Simulation summary

We ran transition-state theory on HSE06-D3(BJ)//r2SCAN+rVV10 on the etch step (*O)3Si(NH2) + HF(g) + H2O(g) → (*O)3SiF + H2O(g) + NH3(g) (HF replacing NH2, with H2O as the proton's relay) on α-cristobalite SiO2(101) with 4.9 single silanols per nm² (1.63 nm² cell) (remark: r2SCAN+rVV10 missed its lab check on barriers; the products lie above the transition state) and found that its log10 of the rate constant of crossing the barrier in s⁻¹ (from the adsorbed state, 25 °C) is 0.6, its log10 of the rate constant of crossing the barrier in s⁻¹ (from the adsorbed state, 250 °C) is 5.1 and its log10 of the rate constant of crossing the barrier in s⁻¹ (from the adsorbed state, 600 °C) is 7.4.
We ran transition-state theory on rev-vdW-DF2//r2SCAN+rVV10 on the reaction SiH3CH3(g) → SiH2CH3* + H* (dissociative adsorption) at the two atoms of one dimer (bare Si and bare Si) on clean Si(001)-2×1 (2.36 nm² cell) (remark: r2SCAN+rVV10 missed its lab check on barriers) and found that its log10 of the rate constant of crossing the barrier in s⁻¹ (from the adsorbed state, 800 °C) is 10.6 and its log10 of the rate constant of crossing the barrier in s⁻¹ (from the adsorbed state, 1000 °C) is 10.9.
When the reaction PH2* → PH* + H* (decomposition of an adsorbed fragment; the group's H moves to a surface Si atom that is two bonds from its site, and its P atom bonds to a surface Ge atom that is two bonds from its site) at the two atoms of one dimer (Si-PH2 and Si-H) on otherwise bare Si(001)-2×1 with one Ge atom in the nearest like top site that isn't bonded to the site (2.36 nm² slab cell) is calculated with transition-state theory on RPBE//r2SCAN+rVV10 (remark: r2SCAN+rVV10 missed its lab check on barriers; a bare dimer is flat rather than buckled in some state; a spin crossing wasn't calculated), the log10 of the rate constant of crossing the barrier in s⁻¹ (400 °C) is 5.7, the log10 of the rate constant of crossing the barrier in s⁻¹ (600 °C) is 7.3, the log10 of the rate constant of crossing the barrier in s⁻¹ (800 °C) is 8.3 and the log10 of the rate constant of crossing the barrier in s⁻¹ (1000 °C) is 9.0.